DFT results

At the HSE06 hybrid DFT level, a vacancy on the gallium sublattice next to a tellurium-for-arsenic substitution in zinc blende gallium(III) arsenide (charge 0, spin 1, about C3v symmetry, nucleus: As with 3 Ga at 2.44 to 2.46 Å, with the most spin, mean of 3 alike) (remark: the ground state is unsure; probably depends on the cell's size; the isotropic part lacks core polarization; in a test radical the isotropic part was over 25% off the all-electron value) shows an arsenic-75 hyperfine tensor eigenvalue with the smallest absolute value of 122 MHz, a ⁷⁵As hyperfine principal component A_2 (ordered by magnitude) of 126 MHz and a largest-magnitude principal value of the ⁷⁵As hyperfine tensor of 302 MHz. At the HSE06 hybrid DFT level, As on Ga's site in beta-Ga2O3 (C2/m) (charge +1, spin 1/2, on the Ga site with 4 O at a mean 1.84 Å, about Cs symmetry, nucleus: As with 4 O at 1.77 to 1.92 Å, part of the defect and with the most spin) (remark: this charge is never the stable one; the isotropic part lacks core polarization; in a test radical the isotropic part was over 25% off the all-electron value) shows an arsenic-75 hyperfine tensor eigenvalue with the smallest absolute value of 4711 MHz, a ⁷⁵As hyperfine principal component A_2 (ordered by magnitude) of 4758 MHz and a largest-magnitude principal value of the ⁷⁵As hyperfine tensor of 4915 MHz.